Calculated properties

According to HSE06, tetragonal Ba3Lu2O7 in I4/mmm, tetragonal (pressure: 3 GPa) has a volume per atom of 16 Å³/atom.

At the r2SCAN level, tetragonal Ca2LaAlN in P4/mmm, tetragonal shows a volume per atom of 25 Å³/atom.